Calculated properties

Compound  Symmetry  System  Functional  net magnetization [μB per atom]
Co₂Cu₅  R3̄m  -  optPBE-vdW  0.45
Sc5Co4Ga  P4/mmm  (110) surface, 8.8 Å film  LDA  0.00
VRhSb  F-43m  (110) surface, 4.2 Å film  HSE06  0.63
Ti2ZrMoSe8  C2/m  -  HSEsol  0.19